DFT results

BaBe4O5 in Fmm2 was studied in DFT-r2SCAN, where its formation enthalpy equals -2.88 eV atom⁻¹. NaCo3O4 in No. 121 was studied in r²SCAN+U, where its formation enthalpy equals -1.30 eV atom⁻¹.